Computed values

With PBEsol on HSE06 geometries, we obtain for Fe incorporated on the Si sublattice in alpha-quartz silica in P3221, no. 154 (charge 0, spin 2, about C2 symmetry, nucleus: Si with 4 O at 1.60 to 1.62 Å, 3.2 Å from the atom with the most spin, mean of 2 alike) a net spin on the atom (in its Voronoi cell) of 0.018 electrons. Calculations on the reaction Ru(C6H6)(chd)* → Ru(cyclo[CCHCHCHCHCH])(chd)* + H* on Ru(10-11) (chd: 1,3-cyclohexadiene) with rev-vdW-DF2 yield a C-H distance in the transition state (breaking bond) of 1.58 Å, a magnitude of the transition state's imaginary frequency (rigid slab) of 914 cm-1, a net Bader charge on the adsorbate in the transition state of -0.43 e and a zero-point correction to the forward barrier of -0.23 eV. Calculations on the gas-phase dissociative electron attachment e⁻ + SnCl(NH2)2 → SnCl(NH2) + NH2⁻ with PBE0-D3(BJ)//ωB97X-D3(BJ) (remark: not checked against measurements) yield a thermochemical threshold energy at 0 K of 0.67 eV. With optB88-vdW//rev-vdW-DF2, we obtain for the reaction Rh(cod)(Cp)* → Rh(cod)* + (Cp)* on Rh(111) (cod: 1,5-cyclooctadiene) (remark: this method puts whole depositions too far uphill) a reaction energy (each species adsorbed separately) of -2.10 eV. With DFT (LDA), we obtain for w-Al0.67Sc0.33N:La with La at 16.7% of cation sites ((0001) film, -1% biaxial strain, one Al24Sc16La8N48 SQS) (remark: the same calculation in r2SCAN+rVV10 missed its lab check) an optical permittivity perpendicular to c of 6.42 and an optical permittivity along c of 6.56. Calculations on the gas-phase reaction AlH2Cl → AlHCl + H with rev-vdW-DF2//PBE0-D3(BJ) (remark: not checked against measurements) yield a reaction enthalpy at 298 K of 339.4 kJ/mol. Calculations on F incorporated on the C sublattice in 4H-silicon carbide in P63mc, no. 186 (4H phase, off-center F_C(h) in the -1 charge state) with DFT-PBEsol (remark: from a small supercell, whose images affect the defect strongly) yield a distance from F to Si (the 4th nearest Si among the neighbors of F and of its starting site) of 2.52 Å and a stretching force constant between F and Si (the 4th nearest Si among the neighbors of F and of its starting site) of 1.6 eV/Å². With DFT-PBEsol, we obtain for the band of the Si-Cl stretch of Cl bonded to Si (one mode per cell) at the reacting site before the step Cl* + H* → HCl(g) (with both atoms from the first of two neighbouring top atoms that aren't dimerised (SiH-Cl and SiH-H); each site atom also has an outer H) on otherwise H-covered Ge(001)-2×1, with its top layer of Si (2.6 nm² per periodic cell) a harmonic wavenumber of 517 cm-1. Calculations on Si incorporated on the Ga sublattice in gallium phosphide (GaP) (best-case growth conditions for incorporation, μ_Si = -0.25 eV and μ_Ga = -0.94 eV with the elemental standard states as zero) with r²SCAN with HSE06 band edges (remark: not converged with the cell's size; not checked against measurements) yield a formation energy with Fermi level at valence band top (charge 0) of 1.19 eV. Calculations on the aqueous cleavage of the Si-Si bond of Si(OH)3-SiH3 (a cluster model of silicon) by HF (1 further explicit water, etchant at 1 mol/L, associative path) with DLPNO-CCSD(T)/CBS//B3LYP-D4 plus ωB97M-V/SMD solvation (remark: this method missed its lab check) yield a Gibbs energy of the reactant complex relative to the separated reactants (25 °C) of 21.6 kJ/mol, a Gibbs energy of the first transition state relative to the separated reactants (Si-F forms and 2 H transfers, 25 °C) of 86.5 kJ/mol, a Gibbs energy of the intermediate relative to the separated reactants (adduct, 25 °C) of 20.5 kJ/mol, a Gibbs energy of the second transition state relative to the separated reactants (Si-Si breaks and H transfer, 25 °C) of 106.2 kJ/mol and a Gibbs energy of the product complex relative to the separated reactants (25 °C) of -114.5 kJ/mol. With r²SCAN + spin-orbit coupling, we obtain for m-tantalum trisulfide (geometry optimized at the r²SCAN level, axis convention b < a < c) (remark: without dispersion, so weakly bound layers or chains may lie too far apart) a product ρλ of resistivity and mean free path (constant mean free path, from the conductivity's mean over directions) of 66.9 ×10⁻¹⁶ Ω m². Calculations on one H2O molecule in hydrogenated amorphous carbon (a-C:H) with 36% H (modelled as C96H54) (at one cell's bottleneck, in a ring of 28 C atoms, centred 1.41 Å from the nearest atom of the undisturbed glass, closest contact H to C 1.91 Å) with transition-state theory on r²SCAN+rVV10 (remark: not checked against measurements; the glass is a bond-switching model; for the intact gas, which may also react with the glass; uncertain by an order of magnitude or more; a real film may be far more permeable) yield a log10 of the permeability in mol/(m s Pa) (that cell's, dilute gas, 200 °C) of -25.9 and a log10 of the permeability in mol/(m s Pa) (that cell's, dilute gas, 400 °C) of -22.6. With hybrid DFT (HSE06), we obtain for Zn incorporated on the Al sublattice in aluminum nitride (AlN) (most stable geometry for each charge state) (remark: not checked against measurements) a change in formation energy at a hydrostatic volume change of -1.5% (charge -1, Fermi level at the valence band top) of 83 meV, a change in formation energy at a hydrostatic volume change of +1.5% (charge -1, Fermi level at the valence band top) of -83 meV, a change in formation energy at -2% biaxial strain in the (001) plane (charge -1, Fermi level at the valence band top) of 325 meV, a change in formation energy at +2% biaxial strain in the (001) plane (charge -1, Fermi level at the valence band top) of -353 meV, a change in formation energy at -1% strain under uniaxial stress along [100] in the most favourable orientation (charge -1, Fermi level at the valence band top) of 63 meV and a change in formation energy at +1% strain under uniaxial stress along [100] in the most favourable orientation (charge -1, Fermi level at the valence band top) of -65 meV. Calculations on the gas-phase electron-impact dissociative ionization e + ZnHBr → ZnBr⁺ + H + 2e with CCSD(T)//ωB97X-D3(BJ) (remark: not checked against measurements) yield a thermochemical threshold energy at 0 K of 12.01 eV. Calculations on one Ne atom in Si4O5N2 in the amorphous state (diffusion bottleneck of a single cell, in an Si7N3O4 ring, centered 2.17 Å from the closest atom of the guest-free glass, closest contact d(Ne–O) = 2.34 Å) with rev-vdW-DF2 on r²SCAN+rVV10 geometries (remark: not checked against measurements; a learned potential made the glass; the top is approximate, as no saddle converged) yield a barrier to permeation (highest point of the easiest path through the glass, relative to the free gas) of 0.90 eV and a barrier to diffusion (highest point of the easiest path through the glass, relative to the lowest site) of 0.96 eV. Calculations on chlorotrimethylsilane adsorbed on bare W(110) (1.13 nm² cell) with r²SCAN+rVV10 yield a shortest distance from the molecule's Cl to the surface's W of 2.64 Å, an elongation of the molecule's most stretched Si-Cl bond on adsorption of 3 % and a net Bader charge of the adsorbed molecule of -0.03 e. With harmonic transition-state theory on RPBE//rev-vdW-DF2, we obtain for the dissociation of adsorbed Mo(PF3)6 into adsorbed Mo(PF3)5 and PF3 on the Si-terminated (112) surface of tetragonal MoSi2 (remark: the reactant is unbound in this method, so this means little) a log10 of the forward rate constant in s⁻¹ (200 °C) of -4.1, a log10 of the forward rate constant in s⁻¹ (300 °C) of -1.1 and a log10 of the forward rate constant in s⁻¹ (400 °C) of 1.0. With rev-vdW-DF2 on r²SCAN+rVV10 geometries, we obtain for the reaction Si-N + H2O → Si-OH + H-N of one molecule with one Si-N bond in amorphous hydrogenated silicon-rich nitride (SiN:H) with 13 atomic percent hydrogen (simulation cell Si52N56H16) (at one 1.75 Å bond picked for a low transition state, with the attacked Si bonded to 3 N and 1 Si, and the leaving N to 1 H and 2 Si at angles of 109° and 123° to the bond) (remark: the same calculation in r2SCAN+rVV10 missed its lab check on reaction energies; the glass is a bond-switching model; the attacked bond doesn't fully break) a reaction energy (from the free gas and the empty glass, negative if favourable) of -0.99 eV. With r²SCAN-D4//PBE0-D3(BJ), we obtain for the gas-phase reaction SbH2(tBu) → SbH2 + tBu a bond dissociation enthalpy at 298 K of 176.7 kJ/mol. Calculations on Ag at the Σ13 (510)[001] symmetric tilt grain boundary in fcc Cu (one solute atom per 0.98 nm²) with RPBE (remark: only its sign in r2SCAN was checked against measurements) yield a Rice-Wang change in the work of separation per solute atom (negative if embrittling) (solute left where the cleavage finds it) of 0.12 eV. Calculations on gaseous GeF2(OH) (name: difluoro(hydroxo)germanium) with ωB97M-V//ωB97X-D3(BJ) yield a Ge 4s share of the orbital emptied by vertical ionization of 34 %, a Ge 4p share of the orbital emptied by vertical ionization of 22 %, a F 2p share of the orbital emptied by vertical ionization of 20 %, a O 2p share of the orbital emptied by vertical ionization of 18 %, a share of the orbital emptied by vertical ionization that lies outside the free atoms' occupied shells of 5 % and a root-mean-square radius of the orbital emptied by vertical ionization of 1.6 Å. With B3LYP-D4/C-PCM with no outer waters, we obtain for [Hf(C2O4)2(H2O)4]⁰(aq) (square antiprismatic, singlet, ligand bound by 4 carboxyl O; ligand, in any protonation state: oxalate) a O-H bond length of the most positive H of 0.972 Å, a zero-point energy of 401.2 kJ/mol and a coordination number of Hf of 8. With LAK on r²SCAN geometries, we obtain for an O atom (bonded to 3 In; 2.93 Å from the defect) at an O vacancy (charge +2; the missing O was bonded to 2 In and 1 Ga; nearest metals Ga at 1.8 Å, In at 2.5 Å, In at 2.6 Å, In at 2.9 Å and In at 3.4 Å) in a-InGaO (In:Ga = 2:1) (remark: such values missed their lab check; a learned potential made the glass; includes a lasting rearrangement of the glass) a quadrupole coupling C_Q of ¹⁷O of -3.93 MHz. With r²SCAN+rVV10, we obtain for PCl3 adsorbed on hydroxylated monoclinic ZrO2(-111), with 4.5 bridging OH per nm² (coverage 0.75 per nm², reacted: split into PCl (on O) and 2 × Cl (on Zr), 2 P-Cl bonds opened) (remark: not checked against measurements; other products may be lower) a reactive adsorption energy from the gas (negative if exothermic) of -2.08 eV. Calculations on diffusion of the Si self-interstitial along the coincidence interface of Si-terminated CoSi2(111) with Ru(0001) (surface cell ratio 7:13, misorientation 5.2°, Ru strain ε1 = 2%, ε2 = 2%) with RPBE (remark: the same calculation in r2SCAN missed its lab check; an idealized interface; metastable, as the host can rebuild around the defect; the defect's lowest form includes an antisite, and might come apart) yield a segregation energy from the same defect in bulk CoSi2 (negative if bound) of -1.50 eV. Calculations on the band of the bend of OH bonded to two Hf (the 2nd highest in wavenumber of 5 such; 2 modes per cell) on HfO2 (amorphous, surface OH: 6.7 nm⁻²) (1.2 nm² per periodic cell) with DFT-PBEsol (remark: not checked against measurements; one small patch, and a learned potential made the glass; rough, from few k-points) yield an infrared intensity (per cell, summed over both in-plane directions) of 330 km/mol. With DFT (r2SCAN), we obtain for an H atom (neighbours Zn at 1.72 Å (which has 3 O), In at 1.93 Å (4 O); nearest O at 2.87 and 2.87 Å) at an O vacancy holding two H (charge 0; as two H on metals; the missing O was bonded to 2 In and 2 Zn; nearest metals Zn at 2.1 Å, In at 2.2 Å, Zn at 2.6 Å, In at 3.2 Å and Ga at 3.4 Å) in low-density amorphous InGaZnO4 (5.24 g/cm³) (remark: such values missed their lab check, which had only other elements; a learned potential made the glass; includes a lasting rearrangement of the glass) a quadrupole coupling C_Q of ²H of 0.058 MHz and a field-gradient asymmetry η of 0.20. Calculations on single Al atom on free-standing graphene with a C monovacancy with rev-vdW-DF2 on r²SCAN+rVV10 geometries (remark: not checked against measurements; leaving the opening costs more) yield a barrier to pass through the sheet from where it lands of 1.60 eV. With DFT (r2SCAN), we obtain for an In atom (neighbours O at 2.11, 2.11, 2.17, 2.19, 2.26 and 2.57 Å; nearest metal Ga at 3.29 Å; 5.13 Å from the defect) at an O vacancy (charge +1; the missing O was bonded to 1 Ga and 2 Zn; nearest metals Ga at 1.8 Å, Zn at 2.0 Å, Zn at 2.3 Å, Ga at 3.2 Å and Ga at 3.5 Å) in amorphous phase of In-Ga-Zn-O with 1:4:1 cation stoichiometry (remark: not checked against measurements; a learned potential made the glass; this method's Ga and In couplings were 30 to 70% too small in two measured radicals; the isotropic part lacks core polarization; this form is never the stable one in HSE06) an isotropic ¹¹⁵In hyperfine coupling of 97.0 MHz, a principal ¹¹⁵In hyperfine value (smallest in size) of 94.0 MHz, a principal ¹¹⁵In hyperfine value (middle in size) of 95.0 MHz and a principal ¹¹⁵In hyperfine value (largest in size) of 102 MHz. Calculations on cleavage along a (0001) plane doped with Zr at Co sites in cobalt (Co) in P63/mmc, no. 194 (Γ_Zr = 4.78 nm⁻² (1 per 4 primitive 2D cells), cell charge q = 0, cleaved between atomic planes spaced by 1.98 Å) with r²SCAN+rVV10 on rescaled PBEsol geometries (remark: not checked against measurements) yield a relaxed work of separation (both faces together) of 4.15 J/m². Calculations on SiH3Cl adsorbed on Ni/Si-terminated NiSi(111) with detailed balance with unit sticking on rev-vdW-DF2 (remark: this method missed its lab check on binding energies) yield a log10 of the desorption rate constant in s⁻¹ (200 °C) of 11.6, a log10 of the desorption rate constant in s⁻¹ (300 °C) of 12.1 and a log10 of the desorption rate constant in s⁻¹ (400 °C) of 12.4. Calculations on ion-pair dissociation of gaseous Zn(SiH3) into Zn⁺ and SiH3⁻ by electron impact with PBE0-D3(BJ)//ωB97X-D3(BJ) (remark: not checked against measurements) yield a thermochemical threshold energy at 0 K of 8.66 eV.